Calculated properties

| Compound | Space group | Functional | Remark | Result |
|---|---|---|---|---|
| ScZr2Se | Cmcm | DFT-r2SCAN | - | ΔH<sub>f</sub> -0.81 eV atom⁻¹ |
| AuMnK<sub>2</sub>S<sub>4</sub> | No. 70 | r²SCAN+rVV10 | - | calculated E<sub>g</sub> 0.00 eV |
| Al<sub>3</sub>PdSr<sub>2</sub> | No. 194 | DFT-r2SCAN | - | colour parameter L* 76; CIE 1976 a* coordinate 2; b* (CIELAB color) -5; chroma (C*<sub>ab</sub>) 5 |
| SnCu<sub>2</sub>Ba | No. 194 | DFT-r2SCAN | - | Sn 5p orbital occupancy per atom 3.9; tin 5p band centre (filled states only, Fermi level at zero) -2.81 eV |
| MnNi6Al | P4/mmm | DFT-r2SCAN | - | ε<sub>2</sub> at 0.5 eV excluding the intraband (Drude) term 37; ε<sub>2</sub> at 0.75 eV excluding the intraband (Drude) term 43; ε<sub>2</sub> at 1 eV excluding the intraband (Drude) term 34; ε<sub>2</sub> at 1.25 eV excluding the intraband (Drude) term 29; ε<sub>2</sub> at 1.5 eV excluding the intraband (Drude) term 24; ε<sub>2</sub> at 2 eV excluding the intraband (Drude) term 32 |
| RhLaAs | No. 194 | DFT-r2SCAN | - | mean Bader charge on lanthanum atoms 1.61 e; mean Bader charge on rhodium atoms -0.79 e; mean Bader charge on arsenic atoms -0.82 e |
| Ni7GaAs2Te2 | I4/mmm | DFT-r2SCAN | - | mean Bader charge on nickel atoms -0.01 e; mean Bader charge on gallium atoms 0.42 e; mean Bader charge on arsenic atoms -0.16 e; mean Bader charge on tellurium atoms 0.00 e |
| K<sub>6</sub>O<sub>5</sub>AsCl | No. 216 | DFT-r2SCAN | - | energy above the hull (EAH) 46 meV/atom; energy of cohesion 3.53 eV atom⁻¹; ρ<sub>calc</sub> 2.32 g/cm³ |
| La4RuCu3 | P4/mmm | DFT-r2SCAN | - | colour parameter L* 78; CIE 1976 a* coordinate -3; b* (CIELAB color) 4; chroma (C*<sub>ab</sub>) 4 |
| PaAgTl<sub>2</sub>Te<sub>4</sub> | No. 10 | r²SCAN+rVV10 shifted to the HSE06 gap | - | index of refraction for b-polarized light (589 nm) 3.60; index of refraction for 589 nm light polarized perpendicular to the bc-plane 3.75; index of refraction for c-polarized light (589 nm) 4.08 |
| NH<sub>4</sub>SbO<sub>2</sub> | No. 14 | r²SCAN+rVV10 | - | V<sub>zz</sub> at the N nucleus 0.92 ×10²¹ V/m²; asymmetry parameter of the electric field gradient at N 0.58; magnitude of the N quadrupole coupling constant 0.456 MHz; frequency of the uppermost N NQR line 0.408 MHz; V<sub>zz</sub> at the Sb nucleus -40.7 ×10²¹ V/m²; asymmetry parameter of the electric field gradient at Sb 0.46 |
| NaMo2O2(PO4)(P2O7) | P21/c | r²SCAN+U | - | Bader volume averaged over Na sites 9.2 Å^3; Bader volume averaged over Mo sites 9.8 Å^3; Bader volume averaged over P sites 2.8 Å^3; Bader volume averaged over O sites 16.1 Å^3 |
| La2YIn3Te6 | C2/m | r²SCAN+rVV10 | - | hydrostatic pressure coefficient of the energy gap -210 meV/GPa; calculated hydrostatic deformation potential of the gap (dE_g/dlnV) 6.57 eV; calculated rate of change of the minimum vertical gap with the natural logarithm of volume 3.71 eV; bulk modulus 31.3 GPa |
| RhSrSi<sub>2</sub> | No. 11 | DFT-r2SCAN | metallic, and in good metals electrons carry most of the heat | B/G 1.72; P-wave velocity V<sub>P</sub> 5.83 km/s; transverse wave speed c<sub>T</sub> 3.33 km/s; Debye sound velocity v<sub>D</sub> 3.71 km/s; Debye temperature (Θ<sub>D</sub>) 411 K; minimum lattice thermal conductivity κ<sub>min</sub> 0.97 W/mK |
| RuBaSi | No. 129 | DFT-r2SCAN | - | ΔH<sub>f</sub> -0.63 eV atom⁻¹ |
| Cs2TlHg2F7 | I4/mmm | DFT-HSE06 | - | calculated E<sub>g</sub> 3.57 eV |
| Sc3CO2 | Immm | DFT-r2SCAN | - | unscreened intraband plasma energy 4.85 eV; smallest principal value of unscreened ħω_p 4.64 eV; lowest plasmon frequency 1.84 eV; transparency window width above the plasmon energy 0.37 eV; percentage of solar radiation absorbed by an opaque slab 48 %; visible light transmission (VLT) through a 10 nm film 76 % |
| Al<sub>3</sub>Ho | No. 166 | DFT-r2SCAN | - | incompressibility 83 GPa |
| lithiowodginite (Ta<sub>3</sub>LiO<sub>8</sub>) | - | DFT-r2SCAN | - | m<sub>h</sub>* (7° from a) 1.2 m_0; hole mass 7° off the ab-plane normal 3.7 m_0; hole eff. mass (b direction) 6.7 m_0 |
| InLaLi<sub>2</sub>O<sub>4</sub> | No. 121 | DFT-r2SCAN | - | magnitude of the La quadrupole coupling constant 30.4 MHz; frequency of the uppermost La NQR line 6.52 MHz; V<sub>zz</sub> at the In nucleus 3.17 ×10²¹ V/m²; asymmetry parameter of the electric field gradient at In 0.00; magnitude of the In quadrupole coupling constant 59.1 MHz; frequency of the uppermost In NQR line 9.85 MHz |
| SrCaO<sub>4</sub> | No. 12 | DFT-r2SCAN | - | valence-band separation E<sub>v1</sub> − E<sub>v2</sub> 0.29 eV |
| Cu<sub>5</sub>Pt<sub>5</sub>La<sub>2</sub> | No. 47 | DFT-r2SCAN | - | average interband ε₂ between 800 and 2500 nm 32 |
| Rb$_{2}$PbSnCl$_{6}$ | P2$_{1}$/c | r²SCAN+rVV10 | - | n-type DOS effective mass 0.62 m_0; effective density of states in the conduction band at 300 K 1.2e+19 cm^-3; CB1–CB2 separation 0.12 eV; m<sub>h</sub>* 0.33 m_0; effective hole mass for density of states calculations 0.32 m_0; N<sub>V</sub> (300 K) 4.5e+18 cm^-3 |
| RhLa<sub>5</sub>S<sub>4</sub> | No. 139 | r²SCAN+rVV10 | - | reflectance at 450 nm 34 %; reflectance at 550 nm 22 %; reflectance at 633 nm 35 %; reflectance at 650 nm 39 % |
| HgSr | No. 221 | DFT-r2SCAN | - | plasma frequency ω<sub>p</sub> 5.51 eV; r.m.s. Fermi speed 7.61 ×10⁵ m/s; ρλ 13.5 ×10⁻¹⁶ Ω m² |
| FrCmPo2 | R-3m | r²SCAN+rVV10 | - | n-type DOS effective mass 0.95 m_0; effective density of states in the conduction band at 300 K 2.3e+19 cm^-3; splitting between the lowest CB and the next like-spin CB 0.21 eV; m<sub>h</sub>* 0.59 m_0; effective hole mass for density of states calculations 0.96 m_0; N<sub>V</sub> (300 K) 2.4e+19 cm^-3 |
| RuNi<sub>8</sub>Se<sub>8</sub> | No. 225 | DFT-r2SCAN | metallic, and in good metals electrons carry most of the heat | B/G 2.23; P-wave velocity V<sub>P</sub> 5.12 km/s; transverse wave speed c<sub>T</sub> 2.71 km/s; Debye sound velocity v<sub>D</sub> 3.03 km/s; Debye temperature (Θ<sub>D</sub>) 353 K; minimum lattice thermal conductivity κ<sub>min</sub> 0.90 W/mK |
| ZnGd<sub>6</sub>Si<sub>2</sub>S<sub>14</sub> | No. 143 | r²SCAN shifted to the HSE06 gap | - | RI at 589 nm (polarization ⊥ c) 2.70; index of refraction for c-polarized light (589 nm) 2.69 |
| C<sub>14</sub>H<sub>19</sub>BO<sub>4</sub> | No. 4 | r²SCAN+rVV10 | - | minimum C–H interatomic distance 1.08 Å; minimum C–O interatomic distance 1.22 Å; minimum B–O interatomic distance 1.36 Å; shortest C–C distance 1.39 Å |
| Ac<sub>2</sub>CaSi<sub>2</sub> | No. 127 | DFT-r2SCAN | - | Ac 6d orbital occupancy per atom 2.3; actinium 6d band centre (filled states only, Fermi level at zero) -1.88 eV; Ac 5f orbital occupancy per atom 0.3; actinium 5f band centre (filled states only, Fermi level at zero) -2.23 eV; Si 3p orbital occupancy per atom 3.1; silicon 3p band centre (filled states only, Fermi level at zero) -2.01 eV |
| Zn<sub>2</sub>Ag<sub>2</sub>Cl<sub>7</sub> | No. 12 | r²SCAN+rVV10 shifted to the HSE06 gap | - | n(0) 2.88; electronic contribution to the dielectric constant 8.31; RI at 589 nm 1.54; Δn (long-wavelength limit) 1.567; birefringence at 589 nm 0.401; absorption threshold for vertical transitions at α = 1 μm⁻¹ 0.62 eV |
| Na<sub>2</sub>SnP<sub>2</sub>O<sub>8</sub> | No. 147 | DFT-r2SCAN | - | V<sub>zz</sub> at the P nucleus -3.15 ×10²¹ V/m²; asymmetry parameter of the electric field gradient at P 0.00 |